DFT results

In₃PtBa [I4mm, no. 107] / PBEsol / formation energy -0.57 eV per atom
Cu₂ZrGe₂ [I4/mmm, no. 139] / MACE-MPA-0 (machine-learned potential) / formation energy -0.31 eV per atom